Calculated properties

## Ba3Pd7In2 (space group C2/m)
HSE results
calculated Eg: 0.0 eV

## rhombohedral AlGa₂Ni₄Y (space group R3̄m, no. 166), (112̄0)-oriented surface, 8.0-Å-thick slab
HISS results
calculated Eg: 0.0 eV

## tetragonal NbRbAsO₅Cl (space group P4/nmm, no. 129), (100)-oriented surface, 6.7-Å-thick slab
HSE03 results
calculated Eg: 4.9 eV

## monoclinic Ga₄TeSe₂S (space group P2/m, no. 10)
rev-vdW-DF2 results
calculated Eg: 0.7 eV